Calculated properties

When substitutional germanium on the yttrium site complexed with interstitial oxygen in cubic yttrium(III) oxide (Ia-3, #206) (charge 0, spin 1/2, on the Y site with 6 O at a mean 2.28 Å, about C1 symmetry, nucleus: Y with 7 O at 2.18 to 2.61 Å, 2.18 Å from the atom with the most spin) is calculated with r2SCAN on HSE06 geometries (remark: this charge is never the stable one; the isotropic part lacks core polarization), the isotropic ⁸⁹Y hyperfine coupling a is 2.52 MHz and the axial ⁸⁹Y hyperfine coupling b (A∥ = a + 2b) is -0.45 MHz.